{"compound": "Sn4Pt", "space_group": "C2/c, #15", "system": "neutral interstitial oxygen, 30-atom supercell", "method": "r²SCAN", "largest shift of a host atom [Å]": 0.321}
{"compound": "Co2TaSc", "space_group": "P4/mmm, #123", "system": "neutral interstitial hydrogen, 32-atom supercell", "method": "GGA-PBE", "largest shift of a host atom [Å]": 0.077}
{"compound": "In6P3As2Sb", "space_group": "P-4m2, #115", "system": "neutral indium self-interstitial, 24-atom supercell", "method": "GGA-PBEsol", "largest shift of a host atom [Å]": 1.865}
{"compound": "Si3CGe2", "space_group": "P3m1", "system": "neutral Cu interstitial, 24-atom cell", "method": "GGA-PBEsol", "largest shift of a host atom [Å]": 0.739}